DFT results

| compound | symmetry | system | method | remark | result | expt. |
|---|---|---|---|---|---|---|
| TeS$_{3}$ | Im$\bar{3}$m, no. 229 | - | GGA-PBE | - | density of states within about 0.2 eV of the Fermi level 0.611 states/eV per atom | - |
| TaNbO5 | C2/m | neutral Ta vacancy, 28-atom cell, from the pure elements | r²SCAN+rVV10 | doubtful: it includes the strain energy of another functional's geometry | formation energy 18.07 eV | - |
| Sn2Si6C7Ge | P3m1 | neutral Si vacancy (site 1 of 6), 48-atom cell, from the pure elements | GGA-PBE | doubtful: it includes the strain energy of another functional's geometry | formation energy 6.41 eV | - |
| (1 1 0)-oriented Ti$_{2}$CN surface | P4/mmm, no. 123 | 10.6 Å thick | GGA-PBEsol | - | surface energy 1.65 J/m² | - |
| Pb$_{2}$ZrNbO$_{6}$ | Fm$\bar{3}$m, no. 225 | - | MACE-MPA-0 (machine-learned potential) | - | elastic Debye temperature 325.1 K | - |
| MnS$_{2}$ | Fd$\bar{3}$m, no. 227 | - | GGA-PBEsol | - | density of states within about 0.4 eV of the Fermi level 0.400 states/eV per atom; spin polarisation near the Fermi level -9.37 %; largest spin moment on one atom 2.694 μB | MnS2 (pyrite, Pa-3): ordered moment 5 μB (for Mn) |
| LiZn$_{3}$ | P6$_{3}$/mmc, no. 194 | Ga substituting for Li, 1/6 substitution | r²SCAN | - | density of states within about 0.4 eV of the Fermi level 0.207 states/eV per atom | - |
| ScInGa$_{2}$Al$_{4}$O$_{12}$ | P1, no. 1 | - | HSEsol | - | calculated band gap 4.95 eV | - |